First-principles data

Formula	Symmetry	Case	Theory	Remark	Result
NbW3	P4/mmm	-	DFT-PBEsol	-	volume 16.1 Å³ per atom
InAlBi2	P-4m2	biaxial ε_∥ = +0.8%, (001) plane	DFT-PBE	-	energy relative to the unstrained cell 0.710 meV/atom; mean in-plane stress, positive in tension 0.388 GPa
HfTiSiGe	Pm	-	DFT-PBEsol	-	density of states within about 0.2 eV of the Fermi level 0.257 states/eV per atom
Gd2SeP	R-3m	biaxial ε_∥ = +0.5%, (0001) plane	PET-OMat-S (machine-learned potential)	-	energy relative to the unstrained cell 0.445 meV/atom; mean in-plane stress, positive in tension 0.584 GPa
TiCrO3F2	Cmcm	-	DFT-r2SCAN	-	largest spin moment on one atom 2.360 μB
2H-SnS2	P-3m1	-3.6% strain applied along the [1-100] axis	PET-OMAD-S+D3(BJ) (machine-learned potential)	-	volume 20.7 Å³ per atom
La2FeAl8	P4/mmm	-	r2SCAN+rVV10	-	density of states within about 0.4 eV of the Fermi level 0.414 states/eV per atom
ReGe2	I4/mmm	-	DFT-PBE	-	density of states within about 0.2 eV of the Fermi level 0.543 states/eV per atom; mean Fermi velocity 5.664 10⁵ m/s; shear modulus (Hill average) 86.05 GPa; Young's modulus (Hill average) 219.9 GPa; energy relative to the C2/m structure 207.1 meV/atom; Poisson's ratio (Hill average) 0.278
Y2Ga3AlN6	P3m1	-	DFT-PBEsol	-	mean electron effective mass 0.34 electron masses
In2GaAl3N6	Cm	biaxial ε_∥ = +0.75%, (001) plane	PET-OMat-S (machine-learned potential)	-	volume 12.6 Å³ per atom
ilmenite-type SnMnO3	-	at 5 GPa	DFT-PBEsol	-	calculated band gap 0.00 eV
SrAlGa	P-6m2	-	DFT-r2SCAN	-	density of states within about 0.2 eV of the Fermi level 0.441 states/eV per atom; mean Fermi velocity 5.314 10⁵ m/s
La2Bi	I4/mmm	-	BLYP	-	density of states within about 0.2 eV of the Fermi level 1.375 states/eV per atom
Pb2SSe	P4/nmm	-	rVV10	without LO-TO splitting	highest zone-center phonon frequency 177 cm⁻¹
Zn2PBr	R3m	-	PBE+D3(BJ)	-	volume 23.3 Å³ per atom
cubic antiperovskite Ni3ZnN	-	constrained to the Ni3ZnC lattice	WC	-	density of states within about 0.2 eV of the Fermi level 0.678 states/eV per atom; largest spin moment on one atom 0.000 μB